DFT results

compound & space group & case & theory & remark & result \\
\hline
HfPtSi2 & Pmn21 & - & PET-OMAD-S (machine-learned potential) & - & volume 15 Å³ per atom \\
(11-20) BaSrCuO$_2$Br surface & #160 & 8.2-Å-thick slab & revTPSS & - & ionization potential 2.9 eV \\
(110) cubic trisodium bismuthide surface & - & 16.1-Å-thick slab & r2SCAN & - & electron affinity 3.2 eV \\
SnGe$_3$Hf$_2$N$_8$ & #6 & - & PBE & - & density 6.438 g/cm³; mean distance to the nearest neighbour 1.920 Å; lattice constant a 8.340 Å; lattice constant b 3.298 Å; lattice constant c 8.431 Å; β of the conventional cell 116.3 ° \\
Al$_3$Ni$_2$ & #166 & palladium incorporated on the nickel sublattice, 7.14% Pd substitution & PBE & - & lattice constant a 2.793 Å; lattice constant c 30.87 Å; mean distance from the doped site to its 12 nearest neighbours 2.714 Å; change in volume per atom 1.093 % \\
NaLiY2Se4 & C2/m & (010) surface, 10.1 Å film & HSE06@PBE & - & ionization potential 5.2 eV \\
W$_3$MoGeSi$_7$ & #38 & neutral silicon-site vacancy (next to 1 Mo, 5 Si and 4 W), 24 atoms per supercell, pure elements as reference & PBE & - & defect formation energy 2.7 eV \\
ordered Zr$_{0.5}$Ti$_{0.5}$N & #187 & - & SevenNet-0 (machine-learned potential) & - & volume 11 Å³ per atom \\
MoSSe & - & two-dimensional crystal & r2SCAN & - & lattice constant a 3.250 Å; lattice constant b 5.625 Å; height between the outermost atoms 3.345 Å \\
RuCuAl4 & R-3m & - & PBEsol & - & density of states within about 0.2 eV of the Fermi level 0.374 states/eV per atom \\
Li$_2$La$_2$Ge$_3$ & #63 & - & LDA & - & calculated band gap 0.0 eV \\
(001) rock-salt magnesium sulphide surface & #225 & 10.4-Å-thick slab & PBE & doubtful: it includes the strain energy of another functional's geometry & surface energy 0.4 J/m² \\